At the DFT (r2SCAN) level, the (100) face of Co23OsPt8 in Amm2 (slab: large) shows a ΔE_H2O* (r2SCAN) of -0.69 eV, a ΔE_NH3* (r2SCAN) of -1.32 eV and an adsorption energy of H2O relative to that of NH3 at the r²SCAN level of 0.63 eV.